| formula | symmetry | system | theory | defect formation enthalpy ΔHf [eV] |
|---|---|---|---|---|
| ZnSiN2 | R3m | neutral Si-on-Zn antisite, 28-atom cell, from the pure elements | rVV10 | -0.6 |